Computed values

corundum (aluminium oxide), Ge incorporated on the Al sublattice paired with Ge incorporated on the Al sublattice, charge -1, spin 1/2, about C1 symmetry, nucleus: O with 2 Al at 1.80 to 1.92 Å and 2 Ge at 1.90 to 2.15 Å, 1.9 Å from the atom with the most spin by r²SCAN on HSE06 geometries (remark: this charge is never the stable one) => ¹⁷O quadrupole coupling constant 3.97 MHz, ∫(ρ↑ − ρ↓) dV over the atom's Voronoi cell 0.058 electrons